First-principles data

a Ga dangling bond (backed by three N) near the interface of SiO2 on GaN(1-100), 0.6 Å into the GaN from interface 1 by TASK (remark: one site in one model; the same calculation in HSE06 failed its lab check on Si and SiC) -> +1/0 CTL relative to the GaN VBM 2.35 eV
N vacancy near the Si3N4/polar-GaN interfaces, depth 1.5 Å in a-Si3N4 from interface 1 with the Ga face (0001) of GaN, site with 1 Ga and 2 Si neighbours by HISS (remark: one site in one model; a metastable level in HSE06; the defect moves or rebonds away from this site; the same calculation in HSE06 missed its lab check) -> +1/0 CTL relative to the GaN VBM 3.07 eV, 0/-1 CTL relative to the GaN VBM 2.37 eV
an O vacancy near the interface of Al2O3 on GaN(0001), 1.1 Å into the amorphous Al2O3 from interface 2, the N face, (000-1), of GaN against Al2O3, at a site bonded to 3 Al by HISS (remark: one site in one model; the defect moves or rebonds away from this site; the same calculation in HSE06 missed its lab check) -> +1/0 CTL relative to the GaN VBM 1.74 eV
N vacancy with added H near the interface of pseudomorphic Al0.25Ga0.75N on GaN(0001), 1.6 Å deep in GaN, interface 1, Ga-face (0001) GaN/Al0.25Ga0.75N by DFT-r2SCAN (remark: one site in one model; a metastable level in HSE06; the passivant doesn't stay bonded at the defect; its depth differs with its charge; the same calculation in HSE06 missed its lab check) -> +2/+1 CTL relative to the GaN VBM 1.88 eV